Computed values

[transition-state theory on ωB97M-V//r2SCAN+rVV10] H-terminated Si(111) with one H per top-layer Si atom, etch step (*Si)2SiF2 + HCl(g) → (*Si)SiClF2 + *SiH (HCl breaking the Si-Si back bond; once the site has reacted with 1 HF), surface unit cell of 1.15 nm² (remark: r2SCAN+rVV10 missed its lab check on barriers): log10 of the gas-surface reaction rate per open site in s⁻¹ at 1 Torr and 25 °C, gas phase as the initial state = -23.0, log10 of the gas-surface reaction rate per open site in s⁻¹ at 1 Torr and 250 °C, gas phase as the initial state = -12.0, log10 of the gas-surface reaction rate per open site in s⁻¹ at 1 Torr and 600 °C, gas phase as the initial state = -6.0, log10 k (k in s⁻¹) at 25 °C, starting from the adsorbed state = -16.5, log10 k (k in s⁻¹) at 250 °C, starting from the adsorbed state = -4.5
[transition-state theory on HSE06-D3(BJ)//r2SCAN+rVV10] Cu₂O(100) with bridging OH at an areal density of 5.6/nm², standing in for copper's native oxide, (cyclopentadienyl)tris(dimethylamido)hafnium adsorbed, 1.43 nm² surface unit cell (remark: not checked against measurements): molecular desorption activation energy from the local Arrhenius slope at 250 °C = 1.25 eV, lg(k_des/s⁻¹), molecular desorption, T = 150 °C = 4.7, lg(k_des/s⁻¹), molecular desorption, T = 250 °C = 7.6, lg(k_des/s⁻¹), molecular desorption, T = 350 °C = 9.5, lg(k_des/s⁻¹), molecular desorption, T = 450 °C = 10.8
[r2SCAN+rVV10//rev-vdW-DF2] TaN(101̄1) surface reaction CH₂CHC* → CHCHC* + H* (ε phase, N-terminated slab) (remark: the same calculation in rev-vdW-DF2 missed its lab check): intrinsic activation energy of the surface step, from the adsorbed reactant = 1.32 eV
[r2SCAN+rVV10] Pt(111) (clean surface), reaction MoCl5 → MoCl4* + Cl* at a full inhibitor layer of (dimethylamino)trimethylsilane (bound by SiMe3(NMe2) → SiC5H14N* + ½ H2; 1.8 per nm²), 1.67 nm² surface unit cell (remark: an unconfirmed saddle; the inhibitors move aside, over an unknown barrier): reacting Mo···Cl separation at the transition state = 3.26 Å, reacting Mo···Pt separation at the transition state = 3.81 Å, reacting Cl···Pt separation at the transition state = 3.17 Å
[HISS] H interstitial near the m-HfO₂(001)/a-SiO₂ interface, within amorphous SiO₂, 3.4 Å off interface 2, attached to 1 O in charge state q = +1, to 1 Si in charge state q = -1 (remark: one site in one model; a metastable level in HSE06; the same calculation in HSE06 missed its lab check): (0/-1) charge transition level above the VBM of monoclinic HfO₂ = 3.31 eV
[TASK on r2SCAN geometries] Sb-doped InGaZnO₄ (R3m, 11.1% of Ga sites substituted, 1.4×10²¹ cm⁻³), gallium and zinc occupying different crystal layers, neutral dopant superlattice, r2SCAN cell parameters of the undoped host, SOC excluded (remark: not checked against measurements; the conduction band edge is ill-defined): conduction band edge shift ΔEc on doping (lowest split level) = -1.146 eV, spectral weight (split conduction band edge, lowest level) = 51 %, E(2nd-lowest split CBM level, doped) − E_CBM(undoped) = 0.721 eV, spectral weight of the second-lowest level formed by splitting of the conduction band edge Ec = 48 %
[PBEsol] pristine m-HfO₂(1̄11) surface, band of the symmetric C-H stretch of CH3 bonded to N (one mode per cell) at the reacting site after the step SiMe3(NMe2) → SiMe3* + NMe2*, 1.3 nm² supercell (remark: the product may have lower forms): mean internuclear distance r of the bonds taking part in the stretch = 1.109 Å
[r2SCAN+rVV10//rev-vdW-DF2] Ni(dmap)2 adsorbed on Ni/Si-terminated NiSi(111), dmap: 1-dimethylamino-2-propoxide (remark: the same calculation in rev-vdW-DF2 missed its lab check; some starts fell apart, so it may be short-lived): adsorption energy, with more negative values meaning stronger binding = -3.01 eV, energy of formation from Ni(s), CH₄(g), H₂O(g), NH₃(g) and H₂(g) = 7.81 eV